ordered Hf0.5Ti0.5V2 (space group F-43m) / r²SCAN / colour CIELAB (L*): 82 / colour CIELAB (a*): 1 / colour CIELAB (b*): 4 / colour CIELAB (C*): 4
Sc5CuIn4 (space group P4/mmm) / r²SCAN / colour CIELAB (L*): 75 / colour CIELAB (a*): -1 / colour CIELAB (b*): -2 / colour CIELAB (C*): 2